* InGaZnO4 quenched into the amorphous state at 270 K ps⁻¹, Zn atom (bonded to 3 O; to 4 O without the defect; 2.54 Å from the defect) at an O vacancy holding one H (charge +1; as H on metal; the missing O was bonded to 1 In, 1 Ga and 2 Zn; nearest metals Ga at 1.9 Å, Zn at 2.4 Å, Zn at 2.5 Å, In at 2.8 Å and Ga at 3.3 Å): r2SCAN (remark: such values missed their lab check; a learned potential made the glass) ⁶⁷Zn quadrupolar coupling constant C_Q 55.3 MHz, EFG tensor asymmetry 0.45